Calculated properties

In₄Ga₃BAl₂Sb₁₀ (C2, #5) was studied in PBEsol, where its mixing energy relative to In₂Ga₂AlSb₅ and In₂B₂AlSb₅ in the C2221 structure equals 1.317 meV/atom.